When AgIn₈ (space group I4/mmm) (under 2 GPa pressure) is calculated with PET-OMAD-S (machine-learned potential), the average volume per atom is 23.3 Å3/atom.

We ran DFT-PBEsol on ordered LaP₀.₂₅Sb₀.₂₅As₀.₅ (space group Cmmm) and found that its average volume per atom is 29.2 Å3/atom.